First-principles data

## As adatom on a freestanding 2H-WS2 monolayer
rev-vdW-DF2 results
remark: not checked against measurements
neutral-state formation energy with the As chemical potential set to elemental solid As: 2.73 eV